Q: What does DFT (PBEsol) give for the trigonal MoTiN₂(101̄0) surface [P3̄m1] (9.8 Å slab)?
A: The work function is 4.26 eV.

Task: estimate the DFT (PBEsol) result for the orthorhombic In₃PSb₂(010) surface [Imm2] (13.4 Å slab).
Answer: surface energy 0.45 J/m²

Task: estimate the DFT-LDA result for rock-salt GaN [Fm-3m] (remark: doubtful).
Answer: mean electronic relative permittivity 8.370 and long-wavelength refractive index (mean over directions) 2.893
In the lab, GaN (hexagonal, P63mc) shows a refractive index of 2.4. In the lab, GaN (wurtzite, P63mc) shows an electronic permittivity of 5.4.

Task: estimate the MACE-MPA-0 (machine-learned potential) result for tetragonal BiSc₂O₄Cl [P4/mmm].
Answer: energy of formation -2.63 eV per atom

Q: What does DFT (PBEsol) give for trigonal Mn₂SrP₂ [P3̄m1]?
A: The density of states within about 0.4 eV of the Fermi level is 0.722 states/eV per atom, the spin polarisation near the Fermi level is 3.55 % and the largest spin moment on one atom is 1.723 μB.

Task: estimate the HSE06@PBE result for the (010) surface of AlAsN2O [Cc] (11.6 Å film).
Answer: ionization potential 7.30 eV

Q: What does DFT (PBE) give for substitutional S on the N site (S_{N}) in rock-salt HfN [Fm3̄m] (1/16 substitution)?
A: The density of states within about 0.4 eV of the Fermi level is 0.306 states/eV per atom.

Task: estimate the BLYP result for the orthorhombic PtZrSi₂(100) surface [Pmn2₁] (4.1 Å slab).
Answer: work function 4.14 eV

Q: What does r2SCANh give for rhombohedral AlGa₅N₆ [R3]?
A: The calculated widest gap near the Fermi level is 3.235 eV and the calculated gap between filled and empty levels is 3.235 eV.

Q: What does r2SCAN+SOC give for tetragonal CuCd₃Th₈ [P422] (remark: doubtful: it includes the strain energy of another functional's geometry)?
A: The energy of mixing from Th2Cu and Th2Cd in the I4/mcm structure is 19.46 meV/atom.

Task: estimate the DFT-LDA result for the (100) surface of β-Sn [I41/amd] (11.9 Å film).
Answer: density of states within about 0.2 eV of the Fermi level 0.498 states/eV per atom

Task: estimate the DFT (PBEsol) result for a sheet of trigonal FeCl₃ [P312] (1 layer thick) (remark: doubtful: it includes the strain energy of another functional's geometry).
Answer: energy of formation -0.82 eV per atom

Q: What does SevenNet-l3i5+D3(BJ) (machine-learned potential) give for triclinic InGa₅P₅As [P1]?
A: The volume is 21.7 Å³ per atom.

Task: estimate the MACE-MPA-0 (machine-learned potential) result for a neutral O vacancy (V_{O}) (3-fold site) in hexagonal AlInO₃ [P6₃/mmc] (30-atom simulation cell, with respect to the elemental phases).
Answer: defect formation energy 6.62 eV

Task: estimate the r2SCAN meta-GGA result for substitutional Cd on the Al site (Cd_{Al}) in rhombohedral AlF₃ (1/8 substitution).
Answer: lattice constant a 4.886 Å, lattice constant c 12.82 Å, mean distance from the doped site to its 6 nearest neighbours 2.096 Å and change in volume per atom 3.303 %

Q: What does PET-OMAD-S (machine-learned potential) give for the tetragonal BiCuOTe(100) surface [P4/nmm] (4.0 Å slab)?
A: The surface energy is 0.37 J/m².